According to PBEsol, a neutral N vacancy (site 2 of 4) in Zr5Ti3N8 (space group Cmm2) (32-atom cell, from the pure elements) has a formation energy E_f of 3.01 eV.
According to v2-sregTM, a neutral Nb vacancy (V_{Nb}) in Ta2Nb2Mn (space group I4/mmm, tetragonal) (supercell of 25 atoms) has a mean density of states in a window of roughly ±0.4 eV centred on EF of 0.873 states/eV per atom.
At the SevenNet-0 (machine-learned potential) level, a neutral Rh vacancy (V_{Rh}) in FeRh4CuGa2 (space group P4/mmm, tetragonal) (relative to the pure elements, supercell of 32 atoms) shows a formation energy E_f of 1.35 eV.
At the LDA level, a Cd2HgS2Te(100) slab (space group I-4m2, tetragonal) (6.5 Å thick layer) (remark: doubtful: it includes the strain energy of another functional's geometry) shows an E_surf of 0.47 J/m^2.